First-principles data

low-density amorphous structure of InGaZnO4 at 5.24 grams per cubic centimetre, O atom (bonded to 2 In and 1 Ga; 3.68 Å from the defect) at an O vacancy (charge +2; the missing O was bonded to 1 In, 1 Ga and 1 Zn; nearest metals In at 2.6 Å, Zn at 2.9 Å and Zn at 3.4 Å); r2SCAN (remark: not checked against measurements; a learned potential made the glass; includes a lasting rearrangement of the glass; without the cell's charged background, about 0.2 eV higher per unit of positive charge; with the core hole its sign may differ); initial-state O 1s binding-energy shift (relative to its element's mean in the defect-free film): 0.40 eV; initial-state O 1s binding-energy shift (relative to the same atom without the defect): 0.05 eV